HSE12s predicts that Fe2BiSbO8 (Immm) (remark: doubtful: the gap is so narrow that the bands may be crossed or inverted) has a calculated band gap of 0.0 eV.
PET-OMAD-S (machine-learned potential) gives GeSSe (I212121) a lowest optical phonon at the zone centre (negative if imaginary) of 47.16 cm⁻¹.
r²SCAN gives CdGa2SnAs4 (I-42m) a volume of 25 Å³ per atom.
r²SCAN predicts that Ca2CrO4 (I4/mmm) (+1.5% shear, axes [110] and [001]) has a net moment of 0.3 μB per atom.
r²SCAN+D3(BJ) gives AsOF (Cc) (+3% biaxial strain in the (100) plane) a hole mass (harmonic mean over directions) of 1.762 m_e, an energy relative to the unstrained cell of 4.001 meV/atom and a mean in-plane stress, positive in tension of 1.210 GPa.
AM05 gives PdPt2AgO6 (Cmmm) (+2.4% biaxial strain in the (001) plane) a density of states within about 0.2 eV of the Fermi level of 0.392 states/eV per atom, an energy relative to the unstrained cell of 14.10 meV/atom and a mean in-plane stress, positive in tension of 7.876 GPa.
mBEEF gives Y3TaCo8 (R3m) a net moment of 0.6 μB per atom.
r²SCAN predicts that Hf2GaC (R3m) (under an applied pressure of 2 GPa) has a volume of 16 Å³ per atom.